Mg3Zr (P63/mmc), neutral Zr vacancy, 24-atom cell; rSCAN; D(E) averaged from about 0.4 eV below to about 0.4 eV above E_F 0.676 states/eV per atom